We ran TASK on r2SCAN geometries on C-substituted InSb (F-43m, 1.56% C occupancy on the Sb site, 2.3×10²⁰ cm⁻³) (periodic array of neutral dopants, at the undoped r2SCAN+rVV10 lattice, no spin-orbit coupling) (remark: not checked against measurements) and found that its εv − εF for the undoped host with a jellium background at matched hole concentration is 0.134 eV.

When a Mo atom (bonded to O and 4 Cl, and to F of the surface) of intact adsorbed MoOCl4 on surface-fluorinated (-111)-oriented monoclinic HfO2 (fluorine areal density 18.3 nm⁻²) (coverage 0.76 per nm²) is calculated with r2SCAN on r2SCAN+rVV10 geometries (remark: the surface is metastable, as it has a lower form), the ground-state Bader charge of Mo is 2.41 e, the net Bader charge of the core-ionized molybdenum atom, core-hole charge included is 2.06 e and the increase in the adsorbate's Bader electron population with the core hole (an overestimate of the charge transfer) is 0.06.